Q: What does r2SCAN+rVV10 give for a surface Mo atom (bonded to 10 Mo, and to W and Cl of the adsorbate; 0.1 Å above the adsorbate-free surface's top heavy atom; one of 2 alike) beside reacted WOCl4 (split into Cl3OW (on Mo) and Cl (on Mo)) on adsorbate-free Mo (110) facet (coverage 0.89 × 10¹⁴ cm⁻²) (remark: other products may be lower)?
A: The shortest bond length Mo-Mo is 2.70 Å, the longest bond length Mo-Mo is 3.17 Å, the bond length Mo-W (to the adsorbate) is 2.58 Å and the bond length Mo-Cl (to the adsorbate) is 2.62 Å.